{"compound": "MoRhYO6", "space_group": "Pna21", "method": "DFT-r2SCAN", "density [g/cm³]": 6.06, "energy above competing phases [meV/atom]": 17, "cohesive energy [eV/atom]": 5.90}
{"compound": "BiIn3Se", "space_group": "P21/m", "method": "r2SCAN+rVV10", "density [g/cm³]": 7.01, "energy above competing phases [meV/atom]": 61, "cohesive energy [eV/atom]": 2.85, "states at Fermi level [per eV per atom]": 0.01}
{"compound": "copper(I) hexafluorophosphate", "space_group": "R-3", "method": "r2SCAN+rVV10", "density [g/cm³]": 3.89, "energy above competing phases [meV/atom]": 78, "cohesive energy [eV/atom]": 4.01}
{"compound": "SbAsPCl13", "space_group": "Cmc21", "method": "r2SCAN+rVV10", "density [g/cm³]": 2.55, "energy above competing phases [meV/atom]": 3, "cohesive energy [eV/atom]": 2.58}